Computed values

Task: estimate the DFT-PBE result for NaReO4 in I41/a (remark: doubtful).
Answer: mean distance to the nearest neighbour 1.877 Å

Q: What does DFT-PBEsol give for CrV₃O₈ in Cmmm, #65 (+1.5% biaxial strain in the (001) plane, other dimensions held)?
A: The mean distance to the nearest neighbour is 1.895 Å, the shortest distance from Cr to its first shell of neighbours is 1.936 Å and the longest distance from Cr to its first shell of neighbours is 1.951 Å.

Task: estimate the DFT-PBE result for B2 CoFe in Pm-3m (+2.4% uniaxial strain along [001], other dimensions held).
Answer: mean distance to the nearest neighbour 2.488 Å, shortest distance from Fe to its first shell of neighbours 2.488 Å and longest distance from Fe to its first shell of neighbours 2.488 Å

Q: What does DFT-PBEsol give for TaCoCu in Cmcm (+1.5% shear strain between [001] and [010])?
A: The mean distance to the nearest neighbour is 2.480 Å, the shortest distance from Cu to its first shell of neighbours is 2.325 Å and the longest distance from Cu to its first shell of neighbours is 2.403 Å.

Task: estimate the DFT-PBEsol result for Hf₃N₂O₃ in Cmcm, #63 (-2.25% uniaxial strain along [100], other dimensions held).
Answer: mean distance to the nearest neighbour 2.061 Å, shortest distance from O to its first shell of neighbours 2.049 Å and longest distance from O to its first shell of neighbours 2.294 Å

Q: What does DFT-PBEsol give for Ni₃CoGe₂Si₂ in Pm, #6 (+2.25% biaxial strain in the (001) plane, other dimensions held)?
A: The mean distance to the nearest neighbour is 2.315 Å, the shortest distance from Ni to its first shell of neighbours is 2.306 Å and the longest distance from Ni to its first shell of neighbours is 2.932 Å.

Q: What does PBE+D3(BJ) give for ordered WS₁.₅Te₀.₅ in Pmc2₁, #26 (-3.6% uniaxial strain along [100], other dimensions held)?
A: The mean distance to the nearest neighbour is 2.447 Å, the shortest distance from S to its first shell of neighbours is 2.390 Å and the longest distance from S to its first shell of neighbours is 2.421 Å.

Q: What does PBE+D3(BJ) give for NaH₄N₃C₃O₄ in P1̄, #2 (+2% uniaxial strain along [001], other dimensions held)?
A: The mean distance to the nearest neighbour is 1.226 Å, the shortest distance from O to its first shell of neighbours is 0.988 Å and the longest distance from O to its first shell of neighbours is 1.261 Å.

Task: estimate the DFT-PBEsol result for Hf₂ScNaO₆ in Pmm2, #25 (on the lattice of NaLuHf2O6).
Answer: mean distance to the nearest neighbour 2.060 Å and mean distance from the Sc site to its 4 nearest neighbours 2.091 Å

Task: estimate the DFT-PBE result for quartz (SiO₂) in P3₁21, #152 (+2% biaxial strain in the (0001) plane, other dimensions held).
Answer: mean distance to the nearest neighbour 1.626 Å, shortest distance from O to its first shell of neighbours 1.626 Å and longest distance from O to its first shell of neighbours 1.628 Å

Task: estimate the DFT-PBE result for K8LiAlP4 in C2/m (+1.5% biaxial strain in the (010) plane, other dimensions held).
Answer: mean distance to the nearest neighbour 2.862 Å, shortest distance from P to its first shell of neighbours 2.205 Å and longest distance from P to its first shell of neighbours 2.366 Å

Task: estimate the DFT-PBEsol result for HfO2 in P42/nmc (+2% uniaxial strain along [001], other dimensions held).
Answer: mean distance to the nearest neighbour 2.051 Å, shortest distance from O to its first shell of neighbours 2.051 Å and longest distance from O to its first shell of neighbours 2.051 Å

Task: estimate the DFT-PBE result for an ultrathin sheet of SnO (+2% biaxial strain in its plane).
Answer: mean distance to the nearest neighbour 2.275 Å, height between the outermost atoms 2.305 Å, shortest distance from O to its first shell of neighbours 2.275 Å and longest distance from O to its first shell of neighbours 2.275 Å

Task: estimate the DFT-PBEsol result for Fe₂CSe in Pmc2₁, #26 (on the lattice of Fe2CTe).
Answer: mean distance to the nearest neighbour 1.994 Å and mean distance from the Se site to its 6 nearest neighbours 2.483 Å

Task: estimate the DFT-r2SCAN result for Hg₂MgSeTe₂ in P3m1, #156 (+0.75% shear strain between [0001] and [11-20]).
Answer: mean distance to the nearest neighbour 2.716 Å, shortest distance from Te to its first shell of neighbours 2.781 Å and longest distance from Te to its first shell of neighbours 2.838 Å

Q: What does DFT-PBEsol give for Mn2FePtNi4 in Pmm2 (+3% biaxial strain in the (010) plane, other dimensions held)?
A: The mean distance to the nearest neighbour is 2.531 Å, the shortest distance from Fe to its first shell of neighbours is 2.504 Å and the longest distance from Fe to its first shell of neighbours is 2.664 Å.

Task: estimate the DFT-r2SCAN result for Al₂CaC₂ in P2/m, #10 (remark: doubtful).
Answer: mean distance to the nearest neighbour 2.083 Å, lattice constant c 5.710 Å and mean distance from the Al site to its 3 nearest neighbours 1.989 Å

Task: estimate the DFT-PBE result for an ultrathin sheet of TaZrTiSe₆.
Answer: mean distance to the nearest neighbour 2.606 Å, height between the outermost atoms 3.201 Å, lattice constant a 6.257 Å and mean distance from the Ti site to its 6 nearest neighbours 2.594 Å

Task: estimate the DFT-PBE result for Ti₂NCl in P6̄m2, #187 (on the lattice of Ti2NBr).
Answer: mean distance to the nearest neighbour 2.333 Å and mean distance from the Cl site to its 6 nearest neighbours 2.699 Å

Task: estimate the DFT-PBEsol result for In₆P₃As₂Sb in P4̄m2, #115 (+3% shear strain between [100] and [001]).
Answer: mean distance to the nearest neighbour 2.592 Å, shortest distance from Sb to its first shell of neighbours 2.751 Å and longest distance from Sb to its first shell of neighbours 2.782 Å

Task: estimate the DFT-PBE result for ReAgO₄ scheelite (remark: doubtful).
Answer: mean distance to the nearest neighbour 1.875 Å

Task: estimate the DFT-PBE result for AgCu11Al4 in P-4m2 (+1.5% biaxial strain in the (001) plane, other dimensions held).
Answer: mean distance to the nearest neighbour 2.640 Å, shortest distance from Cu to its first shell of neighbours 2.634 Å and longest distance from Cu to its first shell of neighbours 2.779 Å

Task: estimate the DFT-PBE result for an ultrathin sheet of ordered Hg₀.₅Zn₀.₅I₂.
Answer: mean distance to the nearest neighbour 2.624 Å, height between the outermost atoms 3.523 Å, lattice constant a 4.795 Å, lattice constant b 7.259 Å and mean distance from the I site to its first shell of neighbours 2.964 Å

Q: What does PBE+D3(BJ) give for Sn₃HfS₈ in P2/m, #10 (on the lattice of HfSn3Se8)?
A: The mean distance to the nearest neighbour is 2.610 Å and the mean distance from the S site to its 3 nearest neighbours is 2.622 Å.

Task: estimate the DFT-PBEsol result for PdCo₃GeSi₃ in Pm, #6 (on the lattice of Pt3PdGeSi3).
Answer: mean distance to the nearest neighbour 2.383 Å and mean distance from the Co site to its 10 nearest neighbours 2.670 Å

Task: estimate the DFT-PBE result for an ultrathin sheet of AuI (remark: doubtful).
Answer: mean distance to the nearest neighbour 2.651 Å, lattice constant a 5.990 Å, lattice constant b 6.795 Å and mean distance from the I site to its 2 nearest neighbours 2.651 Å

Task: estimate the DFT-PBE result for InZn in Pmma, #51 (on the lattice of MgZn).
Answer: mean distance to the nearest neighbour 2.838 Å and mean distance from the In site to its 12 nearest neighbours 2.958 Å

Task: estimate the DFT-PBEsol result for Ti₂NbHfO₈ in Cmm2, #35 (+3% shear strain between [100] and [001]).
Answer: mean distance to the nearest neighbour 1.975 Å, shortest distance from Hf to its first shell of neighbours 2.047 Å and longest distance from Hf to its first shell of neighbours 2.087 Å

Task: estimate the DFT-PBE result for SnPdAg₂ in Pm, #6 (on the lattice of Ag2NiSn).
Answer: mean distance to the nearest neighbour 2.733 Å and mean distance from the Pd site to its first shell of neighbours 2.855 Å

Task: estimate the DFT-PBE result for Cd₄PbSe₅ in Imm2, #44 (+1.5% biaxial strain in the (010) plane, other dimensions held).
Answer: mean distance to the nearest neighbour 2.736 Å, shortest distance from Se to its first shell of neighbours 2.703 Å and longest distance from Se to its first shell of neighbours 3.030 Å

Q: What does DFT-r2SCAN give for CuRu₃ in Pmm2, #25 (on the lattice of Ru3Pt)?
A: The mean distance to the nearest neighbour is 2.641 Å and the mean distance from the Cu site to its 12 nearest neighbours is 2.699 Å.

Q: What does DFT-PBEsol give for an ultrathin sheet of BiSbSeTe₂ (+1.5% biaxial strain in its plane)?
A: The mean distance to the nearest neighbour is 3.010 Å, the height between the outermost atoms is 7.002 Å, the shortest distance from Te to its first shell of neighbours is 2.988 Å and the longest distance from Te to its first shell of neighbours is 3.033 Å.